Simulation summary

With vdW-DF2, we obtain for the (1 1 0) surface plane of MgW₄Ir₅ (space group P4/mmm) (5.9-Å-thick slab) (remark: doubtful: it includes the strain energy of another functional's geometry) a surface energy of 2.65 J/m². Calculations on the (1 0 0) surface plane of Y₂ScIn₂ (space group P4/mbm) (15.6-Å-thick slab) with HSE06 (remark: doubtful: it includes the strain energy of another functional's geometry) yield a surface energy of 1.42 J/m². Calculations on the (010) surface of Cs2AgVS4 (space group Fddd) (17.4 Å film) with r²SCAN yield a surface energy of 0.24 J/m². With HSE06, we obtain for the (1 0 0) surface plane of Zr₂Co₂Al (space group P4/mbm) (6.9-Å-thick slab) (remark: doubtful: it includes the strain energy of another functional's geometry) a surface energy of 2.07 J/m². With SevenNet-0 (machine-learned potential), we obtain for the (101̄0) surface plane of Sc₃Ru₃BP₂ (space group P6̄2m) (16.9-Å-thick slab) a surface energy of 1.63 J/m². With r²SCAN, we obtain for the (11-20) surface of KNCO (space group R3m) (8.3 Å film) a surface energy of 0.19 J/m². Calculations on the (1 0 0) surface plane of Mg₂HfO₄ (space group C2/m) (15.8-Å-thick slab) with MACE-MPA-0 (machine-learned potential) yield a surface energy of 0.71 J/m². Calculations on the (1 0 0) surface plane of TiCoGe₂ (space group P4/nmm) (7.4-Å-thick slab) with PET-OMat-S (machine-learned potential) yield a surface energy of 1.58 J/m². With r²SCAN, we obtain for the (1 0 1) surface plane of PdNiSn₄ (space group P4/mmm) (7.3-Å-thick slab) a surface energy of 0.59 J/m². With HSE06, we obtain for the (1 1 0) surface plane of BaCu₄P₂ (space group C2/m) (11.4-Å-thick slab) (remark: doubtful: it includes the strain energy of another functional's geometry) a surface energy of 0.78 J/m². Calculations on the (101̄0) surface plane of CmCl₃ (space group P6₃/m) (19.1-Å-thick slab) with HSE06 (remark: doubtful: it includes the strain energy of another functional's geometry) yield a surface energy of 0.08 J/m². Calculations on the (1 0 0) surface plane of LaNi₂SnP (space group P4/nmm) (6.4-Å-thick slab) with SevenNet-0 (machine-learned potential) yield a surface energy of 0.85 J/m². Calculations on the (1 0 0) surface plane of La₃PdZn (space group C2/m) (8.2-Å-thick slab) with GGA-PBEsol yield a surface energy of 0.98 J/m². Calculations on the (11-20) surface of NaLiBe2As2 (space group P-3m1) (9.5 Å film) with HSE06 yield a surface energy of 0.61 J/m². Calculations on the (1 0 0) surface plane of NaLi₂AgI₄ (space group I4̄2m) (16.5-Å-thick slab) with PET-MAD-S 1.6+D3(BJ) (machine-learned potential) yield a surface energy of 0.40 J/m². Calculations on the (1 0 0) surface plane of MoRh₂ (space group Pnma) (9.4-Å-thick slab) with LDA (remark: doubtful: it includes the strain energy of another functional's geometry) yield a surface energy of 3.26 J/m². Calculations on the (11-20) surface of Ba4SiGe (space group R-3m) (13.9 Å film) with HISS+SOC (remark: doubtful: it includes the strain energy of another functional's geometry) yield a surface energy of 0.50 J/m². With SevenNet-0 (machine-learned potential), we obtain for the (10-10) surface of LiIO3 (space group P63) (18.7 Å film) a surface energy of 0.36 J/m². Calculations on the (112̄0) surface plane of BaCa₂Br₆ (space group P3̄1m) (11.0-Å-thick slab) with PET-OMat-S (machine-learned potential) yield a surface energy of 0.20 J/m². Calculations on the (001) surface of SrN (space group C2/m) (19.9 Å film) with BEEF-vdW (remark: doubtful: it includes the strain energy of another functional's geometry) yield a surface energy of 0.53 J/m². Calculations on the (110) surface of K2NaCrF6 (space group Fm-3m) (8.8 Å film) with HISS (remark: doubtful: it includes the strain energy of another functional's geometry) yield a surface energy of 0.48 J/m². Calculations on the (010) surface of CaPb2Te3 (space group Immm) (16.0 Å film) with GGA-PBEsol yield a surface energy of 0.28 J/m². Calculations on the (1 1 0) surface plane of Mg₂LaPd (space group Cmcm) (11.9-Å-thick slab) with GGA-PBEsol yield a surface energy of 1.10 J/m². Calculations on the (110) surface of LaSO (space group Cmce) (10.7 Å film) with GGA-PBEsol yield a surface energy of 0.97 J/m².